fluorinated (-111) surface of monoclinic HfO2 with 18.3 F atoms per nm², surface Hf atom (bonded to 3 O and 5 F, and to N of the adsorbate; 1.6 Å below the adsorbate-free surface's top heavy atom) beside intact adsorbed Hf(NMe2)4, coverage 0.76 per nm² by HSE06 ΔSCF on r²SCAN+rVV10 geometries (remark: its lab check passed, but had no case like this; the surface is metastable, as it has a lower form; its calibration, in a metal, may not carry over; a bond of the surface opens; less sure for a transition metal in a compound) -> Hf 4f7/2 binding energy (referenced to the vacuum level of the adsorbate-free surface, calibrated to one measured line) 25.28 eV
low-density amorphous structure of InGaZnO4 at 4.75 grams per cubic centimetre, nearest metal to an H on metal at an O vacancy holding one H (charge -1; with two electrons trapped on metals) by LAK ΔSCF on r²SCAN geometries (remark: not checked against measurements; a learned potential made the glass; without the cell's charged background, about 0.2 eV higher per unit of positive charge; most sites may ionize in a larger cell; some sites include a lasting rearrangement of the glass; most sites are probably less stable than at charge +1) -> mean Ga 2p core-level binding-energy shift over 16 Ga sites (relative to the Ga mean in the defect-free film) -0.12 eV, minimum Ga 2p core-level shift (CLS) across 16 Ga sites, referenced to the mean Ga binding energy in the defect-free film -0.58 eV, Ga 2p core-level shift (CLS) from the mean Ga 2p BE of the defect-free film, maximum across the 16 sites that are Ga 0.60 eV
NH2/NH-terminated amorphous Si3N4 (4.3 NH2/nm², 4.3 NH/nm²), Mo(CO)6 adsorbed on a full inhibitor layer of benzotriazole (bound by benzotriazole + NH2* → C6H4N3* + NH3; 3.4 per nm²), 1.16 nm² cell by transition-state theory on optB88-vdW//r²SCAN+rVV10 (remark: not checked against measurements; one patch of a glass that a learned potential made; the slab has a lower form; with estimated vibrations) -> Arrhenius activation energy of molecular desorption at 250 °C 0.69 eV, base-10 logarithm of the rate constant for desorption of the intact molecule in s⁻¹ at 150 °C 8.1, base-10 logarithm of the rate constant for desorption of the intact molecule in s⁻¹ at 250 °C 9.7, base-10 logarithm of the rate constant for desorption of the intact molecule in s⁻¹ at 350 °C 10.8
H3O⁺-mediated hydrolysis of the Si–O bond of the SiO_xN_y model cluster Si(NH2)(OH)2-OSiH3 in water, 3 further explicit waters, etchant at 1 mol/L, associative path by DLPNO-CCSD(T)/CBS//B3LYP-D4 plus ωB97M-V/SMD solvation (remark: this method missed its lab check) -> Gibbs free energy of the fourth transition state (Si-O bond cleavage) relative to the separated reactants at 25 °C 25.8 kJ/mol, G_rel of the product complex (25 °C, reference: infinitely separated reactants) 12.3 kJ/mol
extra Cu atom in phosphosilicate glass with one P to eight Si, mean over cells' lowest sites by PBEsol on r²SCAN geometries (remark: not checked against measurements; the glass is a bond-switching model) -> double donor level (+2/+1) above Ev 0.02 eV, transition level (+1/−1) above Ev 3.19 eV
single Fe atom adsorbed on Co(0001) by RPBE -> adatom–Co bond length (shortest) at the lowest-barrier diffusion transition state 2.26 Å, saddle-point height over the outermost atom of the clean surface, lowest-energy hopping path 1.79 Å, net atomic charge from Bader analysis at the saddle of the easiest hop 0.24 e, magnitude of the adatom's Hirshfeld magnetic moment (spin only) at the easiest hop's transition state 3.23 Bohr magnetons
ion-pair production in the gas phase (e + OsH3 → OsH2⁺ + H⁻ + e) by B2GP-PLYP-D3(BJ)//ωB97X-D3(BJ) (remark: not checked against measurements) -> thermodynamic threshold energy at 0 K 10.75 eV
reaction of SiH2(NH2)-NHSiH3 (H-rich nitride or polysilazane model cluster) with OH⁻ in water to break the Si–N bond, 3 further explicit waters, etchant at 1 mol/L, associative path by ωB97M-V/SMD//B3LYP-D4 (remark: this method missed its lab check) -> electronic energy of the reactant complex relative to the isolated reactants -34.1 kJ/mol, electronic energy of TS1 (Si–O bond formation and H transfer) relative to the separated reactants -20.1 kJ/mol, electronic energy of the intermediate adduct with respect to the isolated reactants -64.6 kJ/mol, relative electronic energy of TS2 (Si–N scission with 2 H transfers, separated reactants = 0) -21.3 kJ/mol, electronic energy of the post-reactive complex measured from the reactants at infinite separation -87.7 kJ/mol